First-principles data

1. cassiterite (SnO2), nitrogen–nitrogen defect pair (N_O–N_O), charge +1, spin 1/2, about C1 symmetry, nucleus: Sn with 5 O at 2.05 to 2.10 Å and 1 N at 2.17 Å, 2.95 Å from the atom with the most spin: r2SCAN on HSE06 geometries (remark: this charge is never the stable one; the isotropic part lacks core polarization) isotropic ¹¹⁹Sn hyperfine coupling constant A_iso -492 MHz, A_dip(¹¹⁹Sn) (A∥ = A_iso + 2A_dip) -23.9 MHz